- ZrTiNi2Ge2 (No. 160): r²SCAN+rVV10 formation energy per atom -0.80 eV per atom
- Pd6AuSn (No. 187): BLYP (remark: doubtful: it includes the strain energy of another functional's geometry) formation energy per atom -0.14 eV per atom